First-principles data

At the LAK on r²SCAN geometries level, a Zn atom (bonded to 4 O; 3.78 Å from the defect) at interstitial H (charge -1; as H on metal; nearest metals Zn at 1.7 Å, Zn at 1.8 Å, Ga at 2.2 Å, Zn at 2.9 Å and Zn at 3.1 Å) in amorphous 1:1:2 indium-gallium-zinc oxide (remark: such values missed their lab check; a learned potential made the glass; usually not the lowest form at this charge; includes a lasting rearrangement of the glass) shows a quadrupole coupling C_Q of ⁶⁷Zn of -20.2 MHz.